DFT results

Task: estimate the transition-state theory on PBEsol result for an isolated Cu adatom on 1 ML pseudomorphic Ir/Cu(111) (remark: not checked against measurements; probably depends on the cell's size; the added element's arrangement is assumed; the prefactor is assumed, and may be tenfold off; only a scale, as the barrier is under 3 kT).
Answer: hopping rate per path in the easiest direction at 400 °C 8.9e+11 s⁻¹